DFT results

rev-vdW-DF2 run on O2/Ir(111) (methylcyclopentadienyl precoverage 1.9 nm⁻²), in-plane cell area 1.61 nm² (remark: this method missed its lab check on clean surfaces; the clean surface's cell may differ in width) finished: change in adsorption energy relative to the clean surface (positive = weaker binding) = -0.16 eV
HISS run on monoclinic HfO2, interstitial Co atom, net magnetization 1 μB (q = +2), 2 μB (q = +1) (remark: a lower electronic state was found; such values missed their lab check) finished: relaxation energy in charge state +2, from the equilibrium geometry of charge state +1 = 1.43 eV, Huang-Rhys parameter for charge state +2, from the relaxed geometry of charge state +1 = 27, effective phonon energy ħΩ in charge state +2, along the +2/+1 configuration coordinate = 48 meV, relaxation energy in charge state +1, from the equilibrium geometry of charge state +2 = 1.44 eV, Huang-Rhys parameter for charge state +1, from the relaxed geometry of charge state +2 = 30, effective phonon energy ħΩ in charge state +1, along the +2/+1 configuration coordinate = 44 meV